Computed values

Calculations on Co5Ni4(100) [I4/mmm] (top layer a half layer of CoNi2, then Co2Ni) with r2SCAN yield a local magnetic moment of the topmost Ni atoms of 0.86 μ_B and a local magnetic moment of the topmost Co atoms of 2.06 μ_B.